Calculated properties

hexagonal Mg<sub>3</sub>Au (P6<sub>3</sub>cm, No. 185), point defect Cu<sub>Au</sub>, 1 out of 6 by DFT (PBEsol) → substitution energy 1.51 eV
trigonal ordered Cd<sub>0.125</sub>Zn<sub>0.875</sub>Te (P3m1, No. 156), point defect Ga<sub>Zn</sub> (site 5 of 7), 1 out of 21 by r2SCAN meta-GGA → substitution energy 1.33 eV
MgGaAlO4 (C2/m), Sn substituting for Ga, 1 in 6 by HSE06 hybrid DFT → substitution energy 4.08 eV
AlN (F-43m), Pd substituting for Al, 1 in 27 by N12 → substitution energy 6.91 eV
MnAl2Si (P63/mmc), Sn substituting for Al, 1 in 16 by r2SCAN meta-GGA → substitution energy 1.32 eV
cubic Sc<sub>6</sub>ZrS<sub>8</sub> (Fm-3m, No. 225), point defect Cl<sub>S</sub> (6-fold site), 1 out of 32 by r2SCAN+D3(BJ)+SOC (remark: doubtful) → substitution energy 1.40 eV
tetragonal Ti<sub>4</sub>VN<sub>4</sub> (I4/m, No. 87), point defect Mo<sub>V</sub>, 1 out of 4 by DFT (PBEsol) → substitution energy 0.73 eV
monoclinic In<sub>2</sub>B<sub>5</sub>N<sub>7</sub> (Cm, No. 8), point defect Ga<sub>B</sub> (site 4 of 5), 1 out of 15 by HSE06 hybrid DFT (remark: doubtful: it includes the strain energy of another functional's geometry) → substitution energy 1.28 eV